We ran DFT-r2SCAN on AlY2Si2 [#71] and found that its Drude plasma frequency in the a direction is 3.6 eV, its plasma frequency along the b axis is 5.1 eV and its ω_p (E ∥ c) is 3.1 eV.

When RuBiO4 [#63] is calculated with DFT-r2SCAN (remark: without LO-TO splitting), the top zone-centre optical mode is 814 cm^-1.

When Zr3InN2 [#194] is calculated with DFT-r2SCAN, the superconducting transition temperature for μ* = 0.10 is 8.8 K and the superconducting transition temperature for μ* = 0.16 is 4.5 K.

When SnP2Se3S3 [#146] is calculated with r2SCAN+rVV10, the mass-specific isochoric heat capacity at 298 K is 0.384 J/g·K.

We ran DFT-r2SCAN on Tl3CO3F [#176] (remark: has imaginary modes) and found that its ε_inf is 4.21, its optical refractive index is 2.05, its double refraction is 0.198, its sub-bandgap reflectance is 0.119, its electronic part of the polarisability (α_el) is 18.1 Å³ per formula unit and its highest infrared-active longitudinal optical mode frequency is 1426 cm^-1.

We ran HSE06+SOC on holes in Hf2(CN2)N2 [P-3m1] and found that its thermoelectric power (TEP) at 300 K with doping of 1e+18 per cubic centimetre is 632 μV K⁻¹, its thermoelectric power (TEP) at 300 K with doping of 1e+19 per cubic centimetre is 434 μV K⁻¹, its thermoelectric power (TEP) at 300 K with doping of 1e+20 per cubic centimetre is 236 μV K⁻¹ and its thermoelectric power (TEP) at 300 K with doping of 1e+21 per cubic centimetre is 65 μV K⁻¹.

We ran DFT-r2SCAN on Ca3Rb4H10 [#139] and found that its single-axis rms displacement u_rms (Rb, 0 K) is 0.057 Å, its single-axis rms displacement u_rms (Ca, 0 K) is 0.054 Å and its single-axis rms displacement u_rms (H, 0 K) is 0.174 Å.

When InAuPtPd [#47] is calculated with DFT-r2SCAN, the resistivity temperature coefficient α at 300 K is 0.35 % per K, the specific electrical resistance at 77 K is 2.2 μΩ-cm, the 8 nm wire resistivity at 300 K along the best of three axes is 35 μΩ-cm, the current-weighted MFP at 300 K is 26 nm, the transport relaxation time τ_tr (Drude model, 300 K) is 31 fs and the carrier thermal conductivity at 300 K according to the Wiedemann–Franz law is 69 W/(m·K).

When EuPS3 [#14] (temperature: 600 K) is calculated with DFT-r2SCAN, the third- to second-order force ratio F_3/F_2 in percent at classical thermal displacements is 24, the percentage contribution of four-phonon processes to the scattering of heat-carrying phonons is 12 and the coherence contribution to lattice thermal conductivity in percent is 18.

When ordered Ba0.5Sr0.5AgP [#164] is calculated with HSE06+SOC, the intrinsic carrier conc. (T = 600 K) is 7.1e+16 cm^-3 and the intrinsic carrier conc. (T = 900 K) is 1.3e+18 cm^-3.

When electrons in CsYZnSe3 [Cmcm] is calculated with r2SCAN+SOC, the thermoelectric power (TEP) at 300 K with doping of 1e+18 per cubic centimetre is -503 μV K⁻¹, the thermoelectric power (TEP) at 300 K with doping of 1e+19 per cubic centimetre is -309 μV K⁻¹, the thermoelectric power (TEP) at 300 K with doping of 1e+20 per cubic centimetre is -138 μV K⁻¹ and the thermoelectric power (TEP) at 300 K with doping of 1e+21 per cubic centimetre is -38 μV K⁻¹.

We ran r2SCAN+rVV10 on Hg(NH2)Cl [Pmma] and found that its avg. on-site spring constant k of Hg is 206 N/m, its avg. on-site spring constant k of N is 653 N/m, its avg. on-site spring constant k of H is 253 N/m and its avg. on-site spring constant k of Cl is 34 N/m.

We ran r2SCAN+SOC on holes in SrZr(PO4)2 [P-1] (remark: The holes are so heavy that they may hop rather than move in bands, which the calculation assumes) and found that its thermoelectric power (TEP) at 900 K with doping of 1e+18 per cubic centimetre is 836 μV K⁻¹, its thermoelectric power (TEP) at 900 K with doping of 1e+19 per cubic centimetre is 638 μV K⁻¹, its thermoelectric power (TEP) at 900 K with doping of 1e+20 per cubic centimetre is 440 μV K⁻¹ and its thermoelectric power (TEP) at 900 K with doping of 1e+21 per cubic centimetre is 245 μV K⁻¹.

We ran r2SCAN+SOC on Zn4NaAs3 [#166] (remark: The undoped crystal's own electrons and holes change the coefficient by 10 μV/K or more up to 10¹⁹ per cm³ at 600 K and up to 10²⁰ at 900 K, and the second set's often at heavier doping and lower temperature too. Those values, of which some even have their sign reversed, hang on the gap, and on giving electrons and holes the same relaxation time. r2SCAN usually makes a gap too narrow. HSE06 gives these bands a gap of 0.66 eV) and found that its intrinsic carrier conc. (T = 300 K) is 3.8e+16 cm^-3, its intrinsic carrier conc. (T = 600 K) is 2.6e+18 cm^-3 and its intrinsic carrier conc. (T = 900 K) is 1.4e+19 cm^-3.

When AgScSnS4 [Imma] is calculated with DFT-r2SCAN, the Ag a-axis RMS displacement at 298 K is 0.154 Å, the root-mean-square displacement of silver atoms along b at 298 K is 0.119 Å, the 298 K rms displacement ⟨u_c²⟩^(1/2) of silver atoms is 0.130 Å, the Sc a-axis RMS displacement at 298 K is 0.105 Å, the root-mean-square displacement of scandium atoms along b at 298 K is 0.111 Å and the 298 K rms displacement ⟨u_c²⟩^(1/2) of scandium atoms is 0.114 Å.

We ran DFT-r2SCAN on BiHSe2O6 [#36] and found that its index of refraction for a-polarized light is 1.964, its refractive index for polarisation parallel to the b-axis is 1.782 and its refractive index for light polarized along the c axis is 1.714.